{"compound": "Hf₂RhPt", "space_group": "Pmc2₁, No. 26", "method": "r2SCAN", "Vzz(Rh) [×10²¹ V/m²]": 5.36, "quadrupole asymmetry parameter for rhodium": 0.32}
{"compound": "ZrCuIn2", "space_group": "P4/mmm", "method": "r2SCAN", "magnitude of e²qQ/h at the Cu site [MHz]": 12.8, "highest pure quadrupole resonance frequency of copper [MHz]": 6.42, "Vzz(In) [×10²¹ V/m²]": 15.0, "quadrupole asymmetry parameter for indium": 0.31, "magnitude of e²qQ/h at the In site [MHz]": 280, "highest pure quadrupole resonance frequency of indium [MHz]": 46.2}